First-principles data

When WYN₂ in No. 62 is calculated with vdW-DF (remark: doubtful: it includes the strain energy of another functional's geometry), the formation energy is -1.31 eV per atom.
We ran HSE06 hybrid DFT on Pb₃SeTe₂ in No. 71 and found that its calculated largest E_g near the Fermi energy is 0.945 eV and its calculated highest occupied to lowest unoccupied eigenvalue gap is 0.945 eV.
We ran vdW-DF3-opt2 on Al₃FeZr₃Si₂ in No. 189 and found that its calculated band gap E_g is 0.00 eV.
We ran r2SCAN meta-GGA on Ag₂Cu₆Rh in No. 44 and found that its formation energy is 0.10 eV per atom.
We ran DFT (PBEsol) on a (010)-oriented Ga₂InPSb₂ surface in No. 8 (4.2 Å thick film) and found that its conduction band minimum below the vacuum level is 3.82 eV.
When the (10-11) surface of D019 Fe3Ge in P63/mmc (12.0 Å film) is calculated with optPBE-vdW (remark: doubtful: it includes the strain energy of another functional's geometry), the surface energy γ is 2.05 J/m2.
When a (100)-oriented Ga₂Ni₂Ca surface in No. 139 (6.1 Å thick film) is calculated with r2SCAN meta-GGA, the WF is 3.99 eV.
We ran BLYP on CuPdBaSi in No. 160 and found that its average DOS within approximately ±0.2 eV of the Fermi level is 0.436 states/eV per atom and its ⟨v_F⟩ is 6.068 10⁵ m/s.
When a (110)-oriented AlRhFeHf surface in No. 216 (6.5 Å thick film) is calculated with HSE06 hybrid DFT, the net magnetization is 0.40 μB/atom.
When Sn6SiGe3 in Imm2 is calculated with PET-OMAD-S (machine-learned potential), the formation energy is 0.07 eV per atom.
We ran SOGGA on AuSc₂Mg in No. 123 (remark: doubtful: it includes the strain energy of another functional's geometry) and found that its formation energy is -0.43 eV per atom.
We ran r2SCAN+rVV10 on MnCuCs₂I₆ in No. 139 and found that its net magnetization is 0.40 μB/atom.